Calculated properties

LDA predicts that Ga substituting for Si (6-fold site) in Sc2ZrNi4Si4 (space group Immm) (1 in 16) (remark: doubtful: it includes the strain energy of another functional's geometry) has a substitution energy of 0.92 eV.

PBEsol predicts that a Se_N center (next to 2 Nb and 4 Zr) in Zr2TiNb2N5 (space group I4mm) (substitution level 1/25) has a substitution energy of 5.34 eV.

PET-OMat-S (machine-learned potential) gives a Co_Cu center in AuCu3 (space group P6_3/mmc) (substitution level 1/18) a substitution energy of 0.78 eV.

PBEsol gives a Sr_K center (next to 4 F and 2 H) in K2HF (space group P4/mmm) (substitution level 1/16) a substitution energy of 0.71 eV.

MS1 gives a Ta_Zr center in ZrNbW4 (space group F-43m) (substitution level 1/4) (remark: doubtful: it includes the strain energy of another functional's geometry) a substitution energy of 0.84 eV.

PBEsol gives a Ge_Ga center (site 1 of 3) in La2Rh3PdGa4 (space group C222) (substitution level 1/12) a substitution energy of -0.11 eV.

BEEF-vdW predicts that an As_P center (site 2 of 4) in SrP3 (space group C2/m) (substitution level 1/24) has a substitution energy of 0.27 eV.

PET-OMAD-S (machine-learned potential) gives a Zr_Sc center (14-fold site) in Sc4Pt2NiZn (space group R-3m) (substitution level 1/16) a substitution energy of 0.44 eV.